Relaxed structures from a DFT study of atomic Cl adsorbed on Al/Co-terminated CoAl(110) precovered with 6.6 CH3 per nm²

They can include metastable forms and reference structures, such as a clean host or a free molecule. Learned potentials proposed many of the starting structures, and made any amorphous part.

A slab (Al32C6ClCo32H18), relaxed in rev-vdW-DF2 with the first 32 atoms held:
89
Lattice="9.8332 0 0 -3.2777 9.2708 0 0 0 22.5" pbc="T T F"
Al 0 0 6
Co 2.458 0 6
Al 4.917 0 6
Co 7.375 0 6
Co -0.819 2.318 6
Al 1.639 2.318 6
Co 4.097 2.318 6
Al 6.555 2.318 6
Al -1.639 4.635 6
Co 0.819 4.635 6
Al 3.278 4.635 6
Co 5.736 4.635 6
Co -2.458 6.953 6
Al 0 6.953 6
Co 2.458 6.953 6
Al 4.917 6.953 6
Co 0.819 1.159 8.007
Al 3.278 1.159 8.007
Co 5.736 1.159 8.007
Al 8.194 1.159 8.007
Al 0 3.477 8.007
Co 2.458 3.477 8.007
Al 4.917 3.477 8.007
Co 7.375 3.477 8.007
Co -0.819 5.794 8.007
Al 1.639 5.794 8.007
Co 4.097 5.794 8.007
Al 6.555 5.794 8.007
Al -1.639 8.112 8.007
Co 0.819 8.112 8.007
Al 3.278 8.112 8.007
Co 5.736 8.112 8.007
Co 2.464 0.001 9.989
Al 4.913 0.002 9.991
Co 7.368 0.004 9.999
Co -0.8 2.306 10.024
Al 1.624 2.32 10.023
Co 4.072 2.336 9.999
Al 6.554 2.304 10.018
Al -1.634 4.638 10.048
Al 3.268 4.63 10.025
Co 5.753 4.612 9.996
Co 0.8 4.657 9.989
Co 2.475 6.947 10.001
Al 4.92 6.936 10.031
Co -2.458 6.966 10.002
Al 0.005 6.972 10.045
Al 6.55 9.257 10.029
Co 0.798 1.096 11.989
Co 5.688 1.093 11.955
Al 3.24 1.181 12.016
Co 7.328 3.438 11.977
Co 2.394 3.461 11.993
Co 4.08 5.709 12.006
Al 1.616 5.818 12.03
Al 6.569 5.771 12.015
Al 3.348 8.07 12.038
Co 5.701 8.056 12.011
Co 0.915 8.186 11.997
Al 8.194 1.137 12.069
Al 0.015 3.516 12.065
Al 4.894 3.478 12.056
Co -0.825 5.862 12.068
Al -1.623 8.142 12.071
C 4.512 0.321 13.617
C 1.116 0.438 13.918
H 5.505 0.752 13.919
C 1.62 3.674 13.899
C 4.626 4.955 13.876
C 4.82 8.197 13.9
H 1.228 8.545 14.018
Cl 7.671 2.567 14.099
C -0.805 5.934 14.109
H 3.773 0.868 14.232
H 4.637 3.898 14.229
H 3.861 7.748 14.241
H 0.681 3.233 14.29
H 1.664 4.686 14.334
H 5.553 5.377 14.303
H -1.967 8.676 14.282
H 0.154 0.708 14.375
H 1.887 1.054 14.402
H 2.419 3.074 14.366
H 3.768 5.399 14.403
H 5.586 7.568 14.381
H 4.849 9.193 14.367
H -0.91 4.919 14.52
H 0.107 6.386 14.53
H -1.65 6.519 14.512

A slab (Al32C6ClCo32H18), relaxed in rev-vdW-DF2 with the first 32 atoms held:
89
Lattice="9.8332 0 0 -3.2777 9.2708 0 0 0 22.5" pbc="T T F"
Al 0 0 6
Co 2.458 0 6
Al 4.917 0 6
Co 7.375 0 6
Co -0.819 2.318 6
Al 1.639 2.318 6
Co 4.097 2.318 6
Al 6.555 2.318 6
Al -1.639 4.635 6
Co 0.819 4.635 6
Al 3.278 4.635 6
Co 5.736 4.635 6
Co -2.458 6.953 6
Al 0 6.953 6
Co 2.458 6.953 6
Al 4.917 6.953 6
Co 0.819 1.159 8.007
Al 3.278 1.159 8.007
Co 5.736 1.159 8.007
Al 8.194 1.159 8.007
Al 0 3.477 8.007
Co 2.458 3.477 8.007
Al 4.917 3.477 8.007
Co 7.375 3.477 8.007
Co -0.819 5.794 8.007
Al 1.639 5.794 8.007
Co 4.097 5.794 8.007
Al 6.555 5.794 8.007
Al -1.639 8.112 8.007
Co 0.819 8.112 8.007
Al 3.278 8.112 8.007
Co 5.736 8.112 8.007
Co -0.811 2.324 10.004
Al 1.624 2.32 10.027
Co 4.085 2.328 10.009
Al 6.558 2.317 10.034
Al -1.629 4.642 10.046
Al 3.279 4.616 10.019
Co 5.761 4.615 9.99
Co 0.81 4.653 10.005
Co 2.475 6.942 10.001
Al 4.921 6.935 10.012
Co -2.454 6.962 10.012
Al 0.013 6.976 10.013
Co -0.814 9.27 9.996
Al 1.625 9.256 10.002
Co 4.076 9.269 10.011
Al 6.543 9.27 10.017
Co 0.77 1.108 11.996
Co 5.676 1.092 11.963
Al 3.231 1.171 12.011
Al 8.164 1.159 12.024
Co 2.397 3.442 12.019
Co 4.101 5.726 11.972
Al 1.681 5.807 12.005
Al 6.578 5.762 12.037
Co -0.781 5.929 12.012
Co 5.732 8.046 11.953
Al 3.297 8.066 12.047
Al 0.013 3.494 12.063
Al 4.927 3.489 12.061
Co 7.407 3.46 12.072
Co 0.834 8.141 12.119
Al -1.678 8.181 12.054
C 4.645 0.349 13.658
H 5.583 1.035 13.709
C 0.31 6.642 13.67
H -0.608 5.937 13.774
C 1.14 0.301 13.894
C 1.616 3.538 13.93
C 4.571 5.123 13.892
Cl 4.681 8.406 14.026
C 7.428 3.419 14.121
H 3.89 0.93 14.226
H 1.102 6.105 14.231
H -2.239 8.516 14.227
H 0.257 0.783 14.341
H 0.552 3.594 14.258
H 4.479 4.091 14.288
H 5.509 5.518 14.318
H 0.035 7.481 14.323
H 1.674 8.809 14.335
H 2.033 0.684 14.408
H 1.993 2.637 14.427
H 2.097 4.404 14.41
H 3.744 5.681 14.358
H 8.202 2.741 14.52
H 6.474 3.063 14.54
H 7.625 4.413 14.552

A slab (Al32C6ClCo32H18), relaxed in rev-vdW-DF2 with the first 32 atoms held:
89
Lattice="9.8332 0 0 -3.2777 9.2708 0 0 0 22.5" pbc="T T F"
Al 0 0 6
Co 2.458 0 6
Al 4.917 0 6
Co 7.375 0 6
Co -0.819 2.318 6
Al 1.639 2.318 6
Co 4.097 2.318 6
Al 6.555 2.318 6
Al -1.639 4.635 6
Co 0.819 4.635 6
Al 3.278 4.635 6
Co 5.736 4.635 6
Co -2.458 6.953 6
Al 0 6.953 6
Co 2.458 6.953 6
Al 4.917 6.953 6
Co 0.819 1.159 8.007
Al 3.278 1.159 8.007
Co 5.736 1.159 8.007
Al 8.194 1.159 8.007
Al 0 3.477 8.007
Co 2.458 3.477 8.007
Al 4.917 3.477 8.007
Co 7.375 3.477 8.007
Co -0.819 5.794 8.007
Al 1.639 5.794 8.007
Co 4.097 5.794 8.007
Al 6.555 5.794 8.007
Al -1.639 8.112 8.007
Co 0.819 8.112 8.007
Al 3.278 8.112 8.007
Co 5.736 8.112 8.007
Al 0.013 0.014 10.04
Co 7.383 0.005 10.014
Al 1.637 2.324 9.986
Co 4.089 2.315 9.984
Al 6.551 2.301 10.023
Co 9.011 2.317 10.014
Al 3.274 4.628 10.034
Co 5.743 4.637 10.005
Al 8.178 4.64 10.022
Co 0.8 4.657 9.998
Al -0.007 6.945 10.026
Co 2.475 6.933 9.993
Co 7.357 6.967 9.992
Al 1.647 9.249 10.026
Co -0.797 9.264 9.997
Al 4.923 6.949 10.064
Al 3.36 1.117 12.036
Co 5.716 1.096 11.986
Co 0.933 1.236 11.977
Co 2.43 3.402 11.962
Al -0.019 3.506 12.011
Al 4.889 3.455 12.012
Co 7.31 3.455 11.958
Co -0.876 5.766 11.998
Co 0.814 8.021 12.009
Al -1.643 8.131 12.021
Al 3.311 8.067 12.024
Al 8.245 1.145 12.097
Co 4.088 5.721 12.079
Al 1.649 5.791 12.072
Al 6.563 5.827 12.095
Co 5.778 8.179 12.071
C 1.223 2.632 13.605
C 4.771 1.386 13.847
H 2.218 3.079 13.89
C -1.639 5.858 13.914
C 1.234 7.394 13.919
H 1.231 1.595 14.021
Cl 7.754 2.523 14.023
C 3.986 5.587 14.111
C 6.003 8.339 14.094
H 3.783 1.025 14.214
H 0.467 3.171 14.21
H 4.876 2.399 14.276
H 7.197 5.513 14.265
H 1.179 6.356 14.305
H 5.497 0.733 14.354
H -0.953 5.136 14.384
H -1.494 6.84 14.389
H 2.154 7.815 14.355
H 0.375 7.902 14.387
H 3.135 5.008 14.504
H 4.895 5.109 14.517
H 5.897 7.345 14.549
H -2.883 8.77 14.457
H 5.207 8.977 14.513
H 3.936 6.592 14.552

A slab (Al32C6ClCo32H18), relaxed in rev-vdW-DF2 with the first 32 atoms held:
89
Lattice="9.8332 0 0 -3.2777 9.2708 0 0 0 22.5" pbc="T T F"
Al 0 0 6
Co 2.458 0 6
Al 4.917 0 6
Co 7.375 0 6
Co -0.819 2.318 6
Al 1.639 2.318 6
Co 4.097 2.318 6
Al 6.555 2.318 6
Al -1.639 4.635 6
Co 0.819 4.635 6
Al 3.278 4.635 6
Co 5.736 4.635 6
Co -2.458 6.953 6
Al 0 6.953 6
Co 2.458 6.953 6
Al 4.917 6.953 6
Co 0.819 1.159 8.007
Al 3.278 1.159 8.007
Co 5.736 1.159 8.007
Al 8.194 1.159 8.007
Al 0 3.477 8.007
Co 2.458 3.477 8.007
Al 4.917 3.477 8.007
Co 7.375 3.477 8.007
Co -0.819 5.794 8.007
Al 1.639 5.794 8.007
Co 4.097 5.794 8.007
Al 6.555 5.794 8.007
Al -1.639 8.112 8.007
Co 0.819 8.112 8.007
Al 3.278 8.112 8.007
Co 5.736 8.112 8.007
Al 4.915 0.002 9.99
Co -0.812 2.304 10.034
Al 1.62 2.328 10.011
Co 4.076 2.34 10
Al 6.547 2.299 10.033
Al 3.268 4.64 10.024
Co 5.747 4.612 10.003
Al 8.186 4.64 10.049
Co 0.791 4.662 9.982
Co 2.48 6.95 9.999
Al 4.917 6.939 10.042
Al -0.002 6.972 10.035
Co 7.365 6.965 9.994
Co -0.812 9.268 9.98
Co 4.096 9.266 10.007
Al 6.55 9.267 10.03
Co 5.602 1.12 11.974
Co 0.802 1.166 11.967
Al 3.183 1.208 12.006
Co 2.374 3.505 11.981
Co 7.302 3.451 11.98
Co 4.055 5.748 12.005
Al 1.598 5.827 12.023
Al 6.534 5.791 12.03
Co 5.712 8.107 12.045
Al -1.639 8.161 12.044
Co 0.851 8.206 11.971
Al 8.182 1.132 12.101
Al -0.01 3.543 12.05
Al 4.868 3.494 12.088
Co -0.851 5.874 12.059
Al 3.31 8.094 12.055
C 2.061 8.986 13.622
C 1.577 0.639 13.825
C 1.637 3.827 13.882
C 4.646 5.034 13.88
H 1.072 8.545 13.927
H 5.332 0.767 14.001
Cl 7.745 2.522 14.08
C -0.858 5.963 14.092
C 5.499 8.157 14.064
H 2.523 1.064 14.222
H 4.66 3.978 14.236
H 2.816 8.464 14.242
H -1.722 8.883 14.241
H 0.759 1.18 14.332
H 0.68 3.433 14.281
H 1.712 4.844 14.305
H 5.572 5.462 14.304
H 2.421 3.218 14.359
H 3.794 5.486 14.41
H -1.007 4.957 14.514
H 0.066 6.384 14.519
H -1.682 6.584 14.489
H 4.636 7.609 14.468
H 6.389 7.643 14.472
H 5.484 9.165 14.503

A slab (Al32C6ClCo32H18), relaxed in rev-vdW-DF2 with the first 32 atoms held:
89
Lattice="9.8332 0 0 -3.2777 9.2708 0 0 0 22.5" pbc="T T F"
Al 0 0 6
Co 2.458 0 6
Al 4.917 0 6
Co 7.375 0 6
Co -0.819 2.318 6
Al 1.639 2.318 6
Co 4.097 2.318 6
Al 6.555 2.318 6
Al -1.639 4.635 6
Co 0.819 4.635 6
Al 3.278 4.635 6
Co 5.736 4.635 6
Co -2.458 6.953 6
Al 0 6.953 6
Co 2.458 6.953 6
Al 4.917 6.953 6
Co 0.819 1.159 8.007
Al 3.278 1.159 8.007
Co 5.736 1.159 8.007
Al 8.194 1.159 8.007
Al 0 3.477 8.007
Co 2.458 3.477 8.007
Al 4.917 3.477 8.007
Co 7.375 3.477 8.007
Co -0.819 5.794 8.007
Al 1.639 5.794 8.007
Co 4.097 5.794 8.007
Al 6.555 5.794 8.007
Al -1.639 8.112 8.007
Co 0.819 8.112 8.007
Al 3.278 8.112 8.007
Co 5.736 8.112 8.007
Al 0.005 0.003 10.048
Co 2.438 0.021 9.989
Co -0.82 2.331 10.002
Al 1.644 2.337 10.045
Co 4.114 2.312 10.001
Al 6.559 2.3 10.03
Co 0.826 4.637 9.989
Al 3.274 4.638 9.991
Co 5.729 4.64 9.999
Al 8.189 4.622 10.029
Co -2.439 6.942 10.024
Al 4.915 6.939 10.018
Al -0.015 6.956 10.023
Co 2.433 6.972 9.999
Co 4.115 9.248 9.996
Al 1.629 9.266 10.025
Co 5.719 1.074 12.006
Al 8.207 1.135 12.015
Al 3.255 1.182 12.031
Al 4.988 3.435 12.038
Co 7.34 3.422 12.011
Co 2.554 3.55 11.997
Co -0.841 5.732 11.991
Co 4.05 5.729 11.956
Al 1.601 5.817 12.017
Co 0.755 8.098 11.993
Co 5.689 8.073 11.977
Co 0.815 1.227 12.068
Al 0.015 3.507 12.07
Al 6.556 5.772 12.068
Al 3.254 8.114 12.056
Al -1.624 8.152 12.065
C 2.873 4.957 13.617
C 6.268 0.322 13.877
C 6.461 3.563 13.9
C -0.525 5.08 13.921
H 3.866 5.383 13.925
C -0.015 8.312 13.9
H 2.861 3.908 14.011
C 0.832 1.301 14.109
Cl 6.028 7.203 14.099
H 5.499 3.122 14.24
H 2.133 5.503 14.232
H 2.993 8.537 14.231
H 3.309 0.053 14.335
H 7.198 0.739 14.303
H -0.341 4.046 14.286
H -0.957 7.875 14.29
H 5.413 0.774 14.403
H 7.222 2.929 14.382
H 6.497 4.559 14.367
H -1.485 5.362 14.375
H 0.252 5.689 14.405
H 0.78 7.71 14.369
H 0.722 0.288 14.521
H 1.744 1.752 14.531
H -0.012 1.889 14.512

A slab (Al32C6Co32H18), relaxed in rev-vdW-DF2 with the first 32 atoms held:
88
Lattice="9.8332 0 0 -3.2777 9.2708 0 0 0 22.5" pbc="T T F"
Al 0 0 6
Co 2.458 0 6
Al 4.917 0 6
Co 7.375 0 6
Co -0.819 2.318 6
Al 1.639 2.318 6
Co 4.097 2.318 6
Al 6.555 2.318 6
Al -1.639 4.635 6
Co 0.819 4.635 6
Al 3.278 4.635 6
Co 5.736 4.635 6
Co -2.458 6.953 6
Al 0 6.953 6
Co 2.458 6.953 6
Al 4.917 6.953 6
Co 0.819 1.159 8.007
Al 3.278 1.159 8.007
Co 5.736 1.159 8.007
Al 8.194 1.159 8.007
Al 0 3.477 8.007
Co 2.458 3.477 8.007
Al 4.917 3.477 8.007
Co 7.375 3.477 8.007
Co -0.819 5.794 8.007
Al 1.639 5.794 8.007
Co 4.097 5.794 8.007
Al 6.555 5.794 8.007
Al -1.639 8.112 8.007
Co 0.819 8.112 8.007
Al 3.278 8.112 8.007
Co 5.736 8.112 8.007
Al 0.017 0.011 10.039
Co 7.387 0.002 10.016
Co -0.816 2.326 9.982
Al 1.653 2.309 9.985
Co 4.109 2.316 9.993
Al 6.566 2.327 10.038
Co 0.814 4.635 9.985
Al 3.272 4.623 10.041
Co 5.715 4.644 10.001
Al 8.182 4.644 9.986
Al -0.004 6.939 10.047
Co 2.461 6.943 9.999
Co 7.367 6.958 10.003
Co -0.802 9.246 9.995
Al 4.911 6.96 10.064
Al 1.663 9.257 10.059
Al 3.377 1.085 11.995
Co 0.947 1.218 11.977
Co 5.818 1.196 12.047
Al 8.244 1.203 12.046
Co 2.47 3.359 11.973
Al 0.036 3.452 11.999
Co 7.466 3.533 11.968
Co -0.858 5.698 11.979
Al 1.63 5.765 12.039
Al 6.495 5.815 12.019
Al 4.93 3.436 12.074
Co 4.062 5.737 12.073
Co 0.813 8.045 12.085
Al -1.639 8.089 12.079
Al 3.297 8.095 12.059
Co 5.8 8.203 12.051
C 1.256 2.616 13.626
C 7.723 4.966 13.605
C 5.288 1.873 13.939
H 2.251 3.1 13.874
H 7.678 3.891 13.933
H -1.119 5.35 13.964
C 6.599 8.163 13.959
H 1.305 1.607 14.088
C 3.907 5.765 14.105
C 0.967 7.832 14.11
H 0.503 3.181 14.214
H 6.965 5.492 14.22
H 5.171 2.928 14.273
H -2.203 7.881 14.274
H 4.418 1.347 14.371
H 5.946 7.421 14.447
H 6.42 9.139 14.432
H 6.188 1.518 14.468
H 3.041 5.216 14.51
H 0.919 6.802 14.5
H 3.856 6.788 14.511
H 1.887 8.288 14.508
H 4.801 5.294 14.552
H 0.12 8.374 14.564
